DFT results

We ran transition-state theory on r²SCAN+rVV10 on the reaction iPrOH → OiPr* + H* (by O-H scission; iPrOH = isopropanol) on pristine Mo(110) (1.12 nm² slab cell, gas phase at 10 Pa) (remark: this method missed its lab check on sticking probabilities) and found that its log10 of the net rate per site in s⁻¹, ignoring competing reactions (150 °C) is 4.5, its log10 of the net rate per site in s⁻¹, ignoring competing reactions (250 °C) is 4.5, its log10 of the net rate per site in s⁻¹, ignoring competing reactions (350 °C) is 4.4 and its log10 of the net rate per site in s⁻¹, ignoring competing reactions (450 °C) is 4.4.
We ran transition-state theory on r²SCAN+rVV10 on the reaction N-H* + Ru(EtCp)(dmpd) → N-Ru(dmpd)* + EtCpH (Ru(EtCp)(dmpd) = (2,4-dimethylpentadienyl)(ethylcyclopentadienyl)ruthenium) at a full inhibitor layer of acetic acid (bound by AcOH + NH2* → C2H3O2* + NH3; 4.3 per nm²) on amorphous Si3N4 with 4.3 NH2 and 4.3 NH per 100 Å² of surface (1.16 nm² slab cell, gas phase at 10 Pa) (remark: not checked against measurements; a spectator ligand has slipped on or left its metal; its edge-sharing tetrahedra may be unusually reactive; one patch of a glass that a learned potential made; the slab has a lower form; with estimated vibrations) and found that its log10 of the net rate per site in s⁻¹, ignoring competing reactions (150 °C) is -31.8, its log10 of the net rate per site in s⁻¹, ignoring competing reactions (250 °C) is -26.2 and its log10 of the net rate per site in s⁻¹, ignoring competing reactions (350 °C) is -22.4.
We ran transition-state theory on rev-vdW-DF2//r²SCAN+rVV10 on the reaction Mo(NtBu)2(NMe2)2 → Mo(NtBu)(NMe2)2* + NtBu* (Mo(NtBu)2(NMe2)2 = bis(tert-butylimido)bis(dimethylamido)molybdenum) at a full inhibitor layer of 3-hexyne (bound by hexyne → C6H9* + ½ H2; 3.4 per nm²), less one molecule per cell, on pristine W(110) (1.48 nm² slab cell, gas phase at 10 Pa) (remark: not checked against measurements; from a constrained structure, not a true saddle; the final products' energy is unknown; with estimated vibrations) and found that its log10 of the net rate per site in s⁻¹, ignoring competing reactions (150 °C) is -57.7, its log10 of the net rate per site in s⁻¹, ignoring competing reactions (250 °C) is -47.9 and its log10 of the net rate per site in s⁻¹, ignoring competing reactions (350 °C) is -41.3.
When the reaction MoF6 → MoF5* + F* at a full inhibitor layer of ethanol (bound by EtOH + OH* → C2H5O* + H2O; 5.4 per nm²), less one molecule per cell, on a-Al2O3 with a surface OH coverage of 7.2 per nm² (1.11 nm² slab cell, gas phase at 10 Pa) is calculated with transition-state theory on r²SCAN+rVV10 (remark: not checked against measurements; one patch of a glass that a learned potential made; other bonds change too; the product can fall back, so it assumes a further step that takes 1 s; the slab has a lower form; with estimated vibrations), the log10 of the net rate per site in s⁻¹, ignoring competing reactions (250 °C) is -6.3, the log10 of the net rate per site in s⁻¹, ignoring competing reactions (400 °C) is -6.1 and the log10 of the net rate per site in s⁻¹, ignoring competing reactions (550 °C) is -7.3.
When the reaction OH* + aniline → NHPh* + H2O on amorphous Si2N2O with surface coverages of 1.7 nm⁻² for NH2, 3.4 nm⁻² for OH and 3.4 nm⁻² for NH (1.18 nm² slab cell, gas phase at 10 Pa) is calculated with transition-state theory on r²SCAN+rVV10 (remark: this method missed its lab check on sticking probabilities; its edge-sharing tetrahedra may be unusually reactive; one patch of a glass that a learned potential made; the slab has a lower form; with estimated vibrations), the log10 of the net rate per site in s⁻¹, ignoring competing reactions (150 °C) is -12.0, the log10 of the net rate per site in s⁻¹, ignoring competing reactions (250 °C) is -9.9, the log10 of the net rate per site in s⁻¹, ignoring competing reactions (350 °C) is -8.4 and the log10 of the net rate per site in s⁻¹, ignoring competing reactions (450 °C) is -7.4.
We ran transition-state theory on rev-vdW-DF2//r²SCAN+rVV10 on the reaction RuCpEt(CO)2 → Ru(C5H5)Et(CO)* + CO* (RuCpEt(CO)2 = dicarbonyl(cyclopentadienyl)(ethyl)ruthenium) on pristine Ru(0001) (1.01 nm² slab cell, gas phase at 10 Pa) (remark: this method missed its lab check on sticking probabilities) and found that its log10 of the net rate per site in s⁻¹, ignoring competing reactions (150 °C) is 4.2, its log10 of the net rate per site in s⁻¹, ignoring competing reactions (250 °C) is 4.2, its log10 of the net rate per site in s⁻¹, ignoring competing reactions (350 °C) is 4.1 and its log10 of the net rate per site in s⁻¹, ignoring competing reactions (450 °C) is 4.1.
When the reaction BuSH → SH* + C4H9* (BuSH = butanethiol) on TiN (100), bare (1.16 nm² slab cell, gas phase at 10 Pa) is calculated with transition-state theory on rev-vdW-DF2//r²SCAN+rVV10 (remark: this method missed its lab check on sticking probabilities; the product can fall back, so it assumes a further step that takes 1 s; with estimated vibrations), the log10 of the net rate per site in s⁻¹, ignoring competing reactions (150 °C) is -1.6, the log10 of the net rate per site in s⁻¹, ignoring competing reactions (250 °C) is -2.3, the log10 of the net rate per site in s⁻¹, ignoring competing reactions (350 °C) is -4.1 and the log10 of the net rate per site in s⁻¹, ignoring competing reactions (450 °C) is -5.4.
When the reaction O-[C3H9Si]* + Ru(dmpd)2 → O-Ru(dmpd)* + [C3H9Si]dmpd (Ru(dmpd)2 = bis(2,4-dimethylpentadienyl)ruthenium) at a full inhibitor layer of (dimethylamino)trimethylsilane (bound by SiMe3(NMe2) + H* → SiC3H9* + C2H7N; 2.8 per nm²), less one molecule per cell, on a-SiO2 with a surface OH coverage of 4.1 per nm² (1.45 nm² slab cell, gas phase at 10 Pa) is calculated with transition-state theory on ωB97M-V//r²SCAN+rVV10 (remark: not checked against measurements; from a constrained structure, not a true saddle; one patch of a glass that a learned potential made; the final products' energy is unknown; the slab has a lower form; with estimated vibrations), the log10 of the net rate per site in s⁻¹, ignoring competing reactions (150 °C) is -25.5, the log10 of the net rate per site in s⁻¹, ignoring competing reactions (250 °C) is -20.9 and the log10 of the net rate per site in s⁻¹, ignoring competing reactions (350 °C) is -17.7.